* tin cadmium oxide SnCdO2 in No. 99: PBE+D3(BJ) theoretical minimum direct energy gap 1.093 eV
* ordered AlSe0.75S0.25 in No. 156: r2SCAN+rVV10 B_0 29 GPa
* ScBa2BiO6 in Fm-3m, P4/mmm order with 100% unlike pairs: HSEsol theoretical electronic band gap 3.34 eV
* ordered In0.4Al0.6As in No. 160, +2% biaxial strain in the (0001) plane: GFN1-xTB (tight binding) strain-induced change in total energy 5.272 meV per atom, mean biaxial stress (tension positive) 1.710 GPa
* ordered AlP0.25As0.75 in No. 38: PET-MAD-S 1.6 (machine-learned potential) Hill-averaged shear modulus G_H 41.83 GPa, aggregate Young's modulus Y (VRH) 104.7 GPa, isotropic Poisson ratio (VRH) 0.252, calculated Vickers hardness (empirical relation) 6.317 GPa, v_L (polycrystal) 6.105 km s⁻¹, transverse elastic wave velocity in the polycrystal 3.517 km s⁻¹
* Fe-Pt-Ni compound Fe2PtNi9 in No. 123, +2% uniaxial strain along [100], other dimensions held: LDA magnetic moment 0.96 μB per atom
* Sr2SnPbO6 in I4/m: r²SCAN (remark: doubtful: it includes the strain energy of another functional's geometry) energy relative to the Pmm2 phase -71.33 meV per atom
* BiSb3Se4Te2 in Pm, +3% biaxial strain in the (001) plane, other dimensions held: PBE+D3 strain-induced change in total energy 15.90 meV per atom, mean biaxial stress (tension positive) 2.604 GPa
* cubic ReO3 in Pm-3m, started as Pm-3m: r²SCAN (remark: doubtful) density of states within about 0.4 eV of the Fermi energy 0.211 states/eV per atom
* Mo-Ir compound Mo7Ir3 in No. 156: MACE-MPA-0 (machine-learned potential) volume per atom 15.2 A^3/atom
* ordered CdS0.5Se0.5 in No. 160: LDA volume per atom 25.9 A^3/atom
* ordered Ga0.25Sc0.75N in No. 47: LDA formation energy -1.79 eV atom⁻¹
* lead hafnium titanium oxide Pb2HfTiO6 in No. 25: vdW-DF formation energy -2.66 eV atom⁻¹
* CdGeAs2 in Amm2, +2% biaxial strain in the (001) plane: SevenNet-0 (machine-learned potential) volume per atom 27.0 A^3/atom
* HfZrO4 in P-4m2, at 6 GPa: PBEsol lowest zone-center optical phonon frequency (negative if imaginary) 119.4 cm-1
* cesium lead tin iodide Cs2PbSnI6 in No. 83: PET-OMat-S+D3(BJ) (machine-learned potential) formation energy -1.27 eV atom⁻¹